Computed values

Q: What does HSE06 hybrid DFT give for a neutral Sn_Fe center in MgFeSn₂O₆ in R3 (40 atoms/cell)?
A: The N(E) within ~0.4 eV of EF is 0.000 states/eV per atom, the net magnetic moment of the simulation cell (spin only) is 12 Bohr magnetons and the maximum spin magnetic moment on a single atom is 3.558 Bohr magnetons.

Task: estimate the OFR2 result for a Zr_Ir center in IrO₂ in P4₂/mnm (substitution level 1/8).
Answer: N(E) within ~0.4 eV of EF 0.457 states/eV per atom

Q: What does r2SCAN+rVV10 give for a Lu_Y center (15-fold site) in Y₅Sb₃ in P6₃/mcm (substitution level 1/20)?
A: The N(E) within ~0.4 eV of EF is 0.705 states/eV per atom.

Q: What does HSE06 hybrid DFT give for RuRh₄Pt₇ in P3̄m1?
A: The N(E) within ~0.4 eV of EF is 1.109 states/eV per atom.

Q: What does r2SCAN meta-GGA give for a neutral Au_Sc center (next to 6 Au, 2 Pt and 6 Sc) in Sc₄PtAu₃ in Pmmm (32 atoms/cell)?
A: The N(E) within ~0.4 eV of EF is 0.595 states/eV per atom.

Task: estimate the HSE06 hybrid DFT result for a Zn_Pt center in YPtPdIn in F4̄3m (substitution level 1/8).
Answer: N(E) within ~0.4 eV of EF 0.389 states/eV per atom

Q: What does r2SCAN meta-GGA give for Mg₂Mo₄NiRh₅ in I4/mmm?
A: The N(E) within ~0.4 eV of EF is 0.636 states/eV per atom and the energy of mixing ΔE_mix (reference states: MgMo₂Rh₃ and MgMo₂Ni₃, both in space group P4/mmm) is 9.740 meV per atom.

Task: estimate the r2SCAN meta-GGA result for LaCd₃ in P6₃/mmc.
Answer: N(E) within ~0.4 eV of EF 0.670 states/eV per atom

Task: estimate the rMS-RPBEl result for a Mo_V center in V₂PtSi₂ in P4/mbm (substitution level 1/12).
Answer: N(E) within ~0.4 eV of EF 0.693 states/eV per atom

Q: What does optPBE-vdW give for Ca₃Ni₂Zn₂Sb₄ in P3̄m1?
A: The N(E) within ~0.4 eV of EF is 0.552 states/eV per atom.

Q: What does optB88-vdW give for ZrNbSe₂Te₂ in C2/m?
A: The N(E) within ~0.4 eV of EF is 0.429 states/eV per atom.

Q: What does vdW-DF-cx give for a Zn_Cu center in SrNiCuGa in R3m (substitution level 1/8)?
A: The N(E) within ~0.4 eV of EF is 0.550 states/eV per atom.

Q: What does SCAN give for Hf6InGaN in F-43m?
A: The N(E) within ~0.4 eV of EF is 0.722 states/eV per atom and the energy of mixing ΔE_mix (reference states: Hf₆In₂N and Hf₆Ga₂N, both in space group Fm3̄m) is 8.342 meV per atom.

Q: What does HSE06 hybrid DFT give for a neutral v_Pd center in Pd₆AuIn₈ in R3̄ (30 atoms/cell)?
A: The N(E) within ~0.4 eV of EF is 0.327 states/eV per atom.

Task: estimate the HSE06 hybrid DFT result for AuBiTe in P2₁3.
Answer: N(E) within ~0.4 eV of EF 0.385 states/eV per atom

Q: What does DFT (PBEsol) give for a neutral Ruᵢ center in SrRuP in P4/nmm (24 atoms/cell)?
A: The N(E) within ~0.4 eV of EF is 0.536 states/eV per atom.